| Crystal | Space group | System | Method | Remark | Surface energy γ [J/m^2] |
|---|---|---|---|---|---|
| SrMgPt2Si2 | P-3m1 | (10-10) surface, 11.0 Å film | HSE06 hybrid DFT | doubtful: it includes the strain energy of another functional's geometry | 1.49 |
| (112̄0)-oriented VMo₂C₂ surface | No. 166 | 5.9 Å thick film | DFT-LDA | doubtful: it includes the strain energy of another functional's geometry | 3.54 |
| (1 0 0)-oriented AgCuHgSiS₄ surface | No. 82 | 5.5 Å thick film | r2SCAN meta-GGA | - | 0.55 |
| (1 0 0)-oriented RbAgInCl₆ surface | No. 5 | 6.9 Å thick film | DFT (PBEsol) | - | 0.12 |
| (1 0 1)-oriented V₄FeGe₃ surface | No. 140 | 8.5 Å thick film | MACE-MPA-0 (machine-learned potential) | - | 1.66 |
| (1 0 0)-oriented CrCo₅ surface | No. 12 | 3.7 Å thick film | MACE-MPA-0 (machine-learned potential) | - | 2.57 |
| (101̄0)-oriented CsCaI₃ surface | No. 167 | 5.0 Å thick film | PET-OMat-S (machine-learned potential) | - | 0.11 |
| FeRh2Sn | I4/mmm | (100) surface, 8.2 Å film | SOGGA | doubtful: it includes the strain energy of another functional's geometry | 2.13 |
| (1 0 1)-oriented Mg₅Y surface | No. 123 | 13.3 Å thick film | HSE06 hybrid DFT | doubtful: it includes the strain energy of another functional's geometry | 0.90 |
| (101̄0)-oriented TiNbAl surface | No. 194 | 7.9 Å thick film | r2SCAN meta-GGA | - | 2.49 |
| (1 1 0)-oriented Ta₂WMn surface | No. 123 | 4.4 Å thick film | r2SCAN meta-GGA | doubtful | 2.70 |
| (112̄0)-oriented Ir₂InO₆ surface | No. 162 | 5.1 Å thick film | SevenNet-l3i5 (machine-learned potential) | - | 1.07 |
| (1 1 0)-oriented SbPS₄ surface | No. 20 | 10.9 Å thick film | SevenNet-l3i5+D3(BJ) (machine-learned potential) | doubtful: the cells may differ in a second way, such as a distortion that only some of them made, so their differences needn't come from the stated change | -0.01 |
| Cu2CdGeSe4 | Pmn21 | (110) surface, 10.4 Å film | PET-OMat-S (machine-learned potential) | - | 0.18 |
| (1 0 0)-oriented MgZn₂Se₃ surface | No. 119 | 6.1 Å thick film | PET-OMat-S (machine-learned potential) | - | 0.38 |
| (1 0 0)-oriented Ta₄Pt surface | No. 87 | 7.1 Å thick film | HSE06 hybrid DFT | doubtful: it includes the strain energy of another functional's geometry | 2.62 |
| ScZn2 | P63/mmc | (10-10) surface, 13.5 Å film | PET-OMAD-S (machine-learned potential) | - | 1.40 |
| (1 1 0)-oriented HfZr₂CN₂ surface | No. 139 | 4.6 Å thick film | MS-B86bl | doubtful: it includes the strain energy of another functional's geometry | 1.59 |
| (1 0 0)-oriented RbNbAsO₅Cl surface | No. 129 | 10.0 Å thick film | HSE03 | doubtful: it includes the strain energy of another functional's geometry | 0.46 |
| TiS | P63/mmc | (11-20) surface, 11.2 Å film | HSE06 hybrid DFT | doubtful: it includes the strain energy of another functional's geometry | 1.22 |
| Ag5Cu4 | P31m | (10-10) surface, 8.3 Å film | MEAM (force field) | - | 0.92 |
| (101̄0)-oriented CaCuBi surface | No. 189 | 18.6 Å thick film | PET-MAD-S 1.6 (machine-learned potential) | - | 0.72 |
| (1 0 0)-oriented Sr₂Zr₂Sb₂OF₂ surface | No. 139 | 4.3 Å thick film | HSE06 hybrid DFT | doubtful: it includes the strain energy of another functional's geometry | 0.86 |
| Y2Pt6Si | R-3m | (0001) surface, 17.3 Å film | PET-OMAD-S (machine-learned potential) | - | 1.01 |
| PbAl2ZrO6 | P-3m1 | (10-10) surface, 11.9 Å film | r2SCAN meta-GGA | - | -0.31 |
| (1 1 0)-oriented HfPd₂Au surface | No. 123 | 7.3 Å thick film | MACE-MPA-0 (machine-learned potential) | - | 1.10 |
| Ti3TaW4 | Cmm2 | (100) surface, 7.9 Å film | r²SCAN+SOC | doubtful: it includes the strain energy of another functional's geometry | 2.94 |
| Ti3NbRu4 | P4/mmm | (110) surface, 6.5 Å film | HSE06 hybrid DFT | doubtful: it includes the strain energy of another functional's geometry | 2.81 |
| BaNiSb | P213 | (001) surface, 10.2 Å film | MACE-MPA-0 (machine-learned potential) | - | 0.59 |
| SrRhF6 | R-3m | (11-20) surface, 3.6 Å film | PBEsol+SOC | doubtful: it includes the strain energy of another functional's geometry | 0.19 |
| (0 0 1)-oriented TiSnS₄ surface | No. 14 | 9.1 Å thick film | PET-OMAD-S (machine-learned potential) | - | -0.11 |
| (1 0 0)-oriented CdVO₃ surface | No. 62 | 21.4 Å thick film | DFT (PBEsol) | - | 0.62 |